First-principles data

Compound & Symmetry & System & Method & Remark & Result \\
\hline
tetragonal MgFe4Sn6 & I-42m & 119Sn Mössbauer spectroscopy & r²SCAN & - & mean isomer shift against CaSnO3 or SnO2 2.11 mm/s \\
monoclinic Mo2(PO4)(P2O7) & C2 & - & r2SCAN+U & - & largest spin moment within a sphere 1.66 μB; best other order less best altermagnet -7.8 meV per magnetic atom \\
rhombohedral GdHCl & R-3m & - & r2SCAN+rVV10 & - & volume 19.1 Å³ per atom \\
AcMgZn2In & I-4m2 & - & r²SCAN & - & formation energy -0.41 eV per atom \\
Ag2HgAuCl6 & P1 & - & r2SCAN+rVV10 & - & energy above hull 59 meV/atom; cohesive energy 2.48 eV/atom; density 5.58 g/cm³; formation energy with spin-orbit coupling -0.598 eV/atom \\
Y3CuAl2 & P4/mmm & - & r²SCAN & - & plasma frequency 3.40 eV; rms Fermi velocity 4.08 ×10⁵ m/s; resistivity times mean free path 19.5 ×10⁻¹⁶ Ω m²; lowest plasma frequency 3.31 eV; highest plasma frequency 3.58 eV; resistivity times mean free path along best axis 17.5 ×10⁻¹⁶ Ω m² \\
orthorhombic MgPd14As & Amm2 & - & r²SCAN & - & states at the Fermi level per eV per atom of its element (Pd 4d) 1.12; states at the Fermi level per eV per atom of its element (As 4s) 0.088; states at the Fermi level per eV per atom of its element (As 4p) 0.29 \\
Ca2Rh3Si & R-3m & - & r²SCAN & - & interband ε2 (0.5 eV) 34; interband ε2 (0.75 eV) 40; interband ε2 (1 eV) 38; interband ε2 (1.25 eV) 28; interband ε2 (1.5 eV) 23; interband ε2 (2 eV) 24 \\
orthorhombic Pr2Ta3O8Se2 & Pnnm & - & HSE06 & 4f levels left out & calculated band gap 2.00 eV \\
rhombohedral Sr2YSbO6 & R-3 & - & r²SCAN & - & quadrupole coupling size (O) 4.07 MHz; highest NQR line (O) 1.21 MHz \\
orthorhombic Ca2MgBi2 & Cmc21 & - & r2SCAN+rVV10 & - & volume 31.0 Å³ per atom \\
RaPb2S3 & Immm & - & r2SCAN shifted to the HSE06 gap + SOC & - & calculated onset above band gap 0.16 eV; onset of direct absorption at 10 per μm 2.01 eV; direct absorption at 589 nm 14 per μm; efficiency of an ideal solar cell 0.5 μm thick by direct absorption 26.5 % \\